* SiC [F-43m], Sn on Si's site at the C core of the Lomer edge dislocation, Burgers vector 1/2⟨110⟩, line along ⟨110⟩, glide plane (001), core structure: 5/7 ring, one defect per 12.3 Å of line: DFT (r2SCAN) (remark: this method missed its lab check in Si; the crystal between the cell's cores is strongly sheared) Eb to the dislocation (Eb > 0 attractive), EF − E_VBM = 0.34 eV 1.99 eV, Eb to the dislocation (Eb > 0 attractive), EF − E_VBM = 1.66 eV 1.99 eV
* Si [Fd-3m], hafnium interstitial at the extrinsic Frank partial, Burgers vector 1/3⟨111⟩, line along ⟨110⟩, fault plane (111), core structure: 5/7 ring, with every atom fourfold, one defect per 15.4 Å of line: HSE06 on r2SCAN geometries (remark: the same calculation in r2SCAN missed its lab check) Eb to the dislocation (Eb > 0 attractive), EF at midgap, q_core = 0, q_bulk = +1 1.85 eV, dislocation binding energy of the defect with charge +1, positive if attractive 1.66 eV, dislocation binding energy of the defect with charge 0, positive if attractive 2.23 eV
* GaAs [F-43m], interstitial lithium at the 90° Shockley partial with an arsenic core, Burgers vector 1/6⟨112⟩, line along ⟨110⟩, glide plane (111), core structure: glide set, with the double-period reconstruction, one defect per 16.0 Å of line: DFT (r2SCAN) (remark: this method missed its lab check in Si; the core shifts or is rebuilt, so it depends on the defects' spacing; includes the potential of a charged line, which depends on the cell) Eb to the dislocation (Eb > 0 attractive), EF at midgap, q_core = -3, q_bulk = +1 0.48 eV, dislocation binding energy of the defect with charge +1, positive if attractive -0.05 eV
* Ge [Fd-3m], Au_Ge at the 30° Shockley partial, Burgers vector 1/6⟨112⟩, line along ⟨110⟩, glide plane (111), core structure: glide set, with its core atoms paired along the line, one defect per 16.1 Å of line: DFT (r2SCAN) (remark: this method missed its lab check in Si) dislocation binding energy of the defect with charge -1, positive if attractive 1.32 eV